Simulation summary

| formula | space group | method | heat of formation [eV per atom] |
|---|---|---|---|
| HgCd2O2(OH)Cl | C2/m | r2SCAN+rVV10 | -1.1 |
| trigonal SrLaIn2As3 | #156 | DFT (r2SCAN) | -1.1 |
| Mg2OsSi | P63/mmc | DFT (r2SCAN) | -0.3 |
| monoclinic Cu2GaAlSe2S2 | #5 | DFT (r2SCAN) | -0.7 |
| defect pyrochlore TlTaO3 | - | DFT-PBEsol | -2.3 |
| cubic BaSrPt | #216 | r2SCAN+rVV10 | -0.6 |
| orthorhombic NaFeO3 | #74 | r2SCAN+U | -1.2 |
| monoclinic Ti8O2N3 | #12 | DFT (r2SCAN) | -1.8 |
| orthorhombic CaNb2O4 | #57 | DFT (r2SCAN) | -2.9 |
| Hf3Zr3Mo4N6S8Br4F2 | P3 | DFT (r2SCAN) | -1.7 |
| orthorhombic Sc2ZrGa | #62 | DFT (r2SCAN) | -0.3 |
| tetragonal ScSiSe | #129 | DFT (r2SCAN) | -1.1 |
| monoclinic Li18CaMg2Hf6Zr6N24 | #12 | DFT (r2SCAN) | -1.4 |
| orthorhombic Mo14Al11B14 | #65 | DFT (r2SCAN) | -0.5 |
| Ba2MgAl5Si2 | P-4m2 | DFT (r2SCAN) | -0.3 |
| tetragonal Sc4AsTe4 | #87 | DFT (r2SCAN) | -1.4 |